First-principles data

Task: estimate the DFT (LDA) result for NbMnSr2O6 (I4/m).
Answer: DOS within ~0.2 eV of E_F 0.130 states/eV per atom, spin polarisation in the vicinity of the Fermi level 59.79 % and largest local spin magnetic moment μ_spin 3.372 Bohr magnetons

Task: estimate the vdW-DF-C09 result for YSc2Pd3 (P4/mmm) (+1.6% biaxial strain in the (001) plane).
Answer: DOS within ~0.2 eV of E_F 0.688 states/eV per atom

Q: What does SG4 give for CoMo2 (I4/mcm)?
A: The DOS within ~0.2 eV of E_F is 1.066 states/eV per atom.

Task: estimate the DFT (LDA) result for PtReHf2 (P4/mmm).
Answer: DOS within ~0.2 eV of E_F 0.491 states/eV per atom and mean carrier speed at the Fermi energy 5.162 10⁵ m/s

Task: estimate the r2SCAN-L result for Y2Ni4AlSi3 (P-4m2).
Answer: DOS within ~0.2 eV of E_F 0.544 states/eV per atom

Q: What does DFT (r2SCAN) give for Mn6BGe2 (P-62m)?
A: The DOS within ~0.2 eV of E_F is 0.471 states/eV per atom, the spin polarisation in the vicinity of the Fermi level is -36.32 % and the largest local spin magnetic moment μ_spin is 3.369 Bohr magnetons.

Q: What does DFT (r2SCAN) give for Sn3Rh2RuU3 (P-6) (+0.5% isotropic strain within the (0001) plane)?
A: The DOS within ~0.2 eV of E_F is 0.891 states/eV per atom, the spin polarisation in the vicinity of the Fermi level is 57.75 %, the largest local spin magnetic moment μ_spin is 2.128 Bohr magnetons, the strain energy is 0.421 meV per atom and the avg. in-plane stress (+ = tension) is 0.782 GPa.

Task: estimate the OFR2 result for Ir3UB2 (P6/mmm) (+1.5% uniaxial deformation along [0001]).
Answer: DOS within ~0.2 eV of E_F 0.706 states/eV per atom, spin polarisation in the vicinity of the Fermi level 64.33 % and largest local spin magnetic moment μ_spin 1.991 Bohr magnetons

Task: estimate the HISS result for Hf2NbAl (Cmcm).
Answer: DOS within ~0.2 eV of E_F 0.540 states/eV per atom

Q: What does optPBE-vdW give for Ga6NiLi (P4/mmm)?
A: The DOS within ~0.2 eV of E_F is 0.338 states/eV per atom.

Q: What does r2SCAN-L give for Sn2Hg2S3Te (P4mm)?
A: The DOS within ~0.2 eV of E_F is 0.323 states/eV per atom.

Task: estimate the DFT (r2SCAN) result for Hf2WCo3AlGe2 (Pm) (on the lattice of Ti2WCo3AlGe2).
Answer: DOS within ~0.2 eV of E_F 0.527 states/eV per atom

Task: estimate the WC result for CrLa2MgO6 (R-3) (-0.8% isotropic strain within the (0001) plane).
Answer: DOS within ~0.2 eV of E_F 0.524 states/eV per atom, spin polarisation in the vicinity of the Fermi level 100 % and largest local spin magnetic moment μ_spin 1.725 Bohr magnetons

Task: estimate the DFT-PBEsol result for AlPd3WMo2Ge2 (Pm) (in the Mo2WCo3AlGe2 lattice).
Answer: DOS within ~0.2 eV of E_F 0.646 states/eV per atom

Task: estimate the hybrid DFT (HSE06) result for YCa2S3 (P-3m1).
Answer: DOS within ~0.2 eV of E_F 0.202 states/eV per atom, Hill-averaged shear modulus G_H 49.10 GPa, E_VRH 120.0 GPa, elastic stiffness coefficient c11 134.7 GPa, elastic stiffness coefficient c12 35.37 GPa and elastic stiffness coefficient c13 45.86 GPa

Q: What does rSCAN give for AlW6Ti (P4/mmm)?
A: The DOS within ~0.2 eV of E_F is 0.733 states/eV per atom.

Q: What does vdW-DF-cx give for ZnIr3La4 (Pmm2)?
A: The DOS within ~0.2 eV of E_F is 0.660 states/eV per atom.

Q: What does TPSS give for Al2Cu3AgIr2 (R3m)?
A: The DOS within ~0.2 eV of E_F is 0.432 states/eV per atom.

Task: estimate the vdW-DF-C09 result for Al6NiRh3 (Amm2) (under 12 GPa).
Answer: DOS within ~0.2 eV of E_F 0.422 states/eV per atom

Task: estimate the DFT (LDA) result for NiCo3Zr2Si4 (P-4m2).
Answer: DOS within ~0.2 eV of E_F 0.702 states/eV per atom, Hill-averaged shear modulus G_H 111.6 GPa, E_VRH 283.7 GPa, elastic stiffness coefficient c11 327.4 GPa, elastic stiffness coefficient c12 129.2 GPa and elastic stiffness coefficient c13 150.4 GPa

Q: What does LAK give for Sb3Al2P4As (R3m)?
A: The DOS within ~0.2 eV of E_F is 0.086 states/eV per atom.

Q: What does DFT (r2SCAN) give for HfZrMn3Ge4 (Fmm2)?
A: The DOS within ~0.2 eV of E_F is 0.320 states/eV per atom, the spin polarisation in the vicinity of the Fermi level is 20.82 % and the largest local spin magnetic moment μ_spin is 2.659 Bohr magnetons.

Task: estimate the hybrid DFT (HSE06) result for TaAsS (P4/nmm).
Answer: DOS within ~0.2 eV of E_F 0.457 states/eV per atom

Q: What does DFT (r2SCAN) give for Zn2Pd2Ba3 (Immm)?
A: The DOS within ~0.2 eV of E_F is 0.587 states/eV per atom.

Task: estimate the LDA+U result for LaNiO2 (P4/mmm) (+2.4% uniaxial strain along [001]).
Answer: DOS within ~0.2 eV of E_F 0.118 states/eV per atom, spin polarisation in the vicinity of the Fermi level 56.14 % and largest local spin magnetic moment μ_spin 0.960 Bohr magnetons

Task: estimate the DFT (r2SCAN) result for fluorite-type lead dioxide (under 3 GPa).
Answer: DOS within ~0.2 eV of E_F 0.237 states/eV per atom and mean carrier speed at the Fermi energy 2.154 10⁵ m/s

Task: estimate the TM result for GaNiRuLi (F-43m).
Answer: DOS within ~0.2 eV of E_F 0.766 states/eV per atom and mean carrier speed at the Fermi energy 4.072 10⁵ m/s

Q: What does DFT (r2SCAN) give for Nb6AlGa (Pm-3)?
A: The DOS within ~0.2 eV of E_F is 1.360 states/eV per atom.

Q: What does PBEsol+SOC give for Zn3Ni4Fe (P4/mmm) (+2% isotropic strain within the (001) plane)?
A: The DOS within ~0.2 eV of E_F is 0.546 states/eV per atom, the largest local spin magnetic moment μ_spin is 2.652 Bohr magnetons and the magnitude of the largest atomic orbital magnetic moment is 0.063 Bohr magnetons.

Task: estimate the hybrid DFT (HSE06) result for Mo5Ti3 (P4/mmm) (+2.4% isotropic strain within the (110) plane).
Answer: DOS within ~0.2 eV of E_F 0.852 states/eV per atom and avg. in-plane stress (+ = tension) 4.830 GPa

Task: estimate the DFT (r2SCAN) result for Y2Mn2Ga2Ge (C2/m).
Answer: DOS within ~0.2 eV of E_F 0.634 states/eV per atom

Task: estimate the DFT (LDA) result for AlZn2V5 (I4/mmm).
Answer: DOS within ~0.2 eV of E_F 0.953 states/eV per atom